When a 2D slab of Sn₂Te₃ [#166] (3-layer slab) is calculated with HSE06, the theoretical E_gap is 0.00 eV.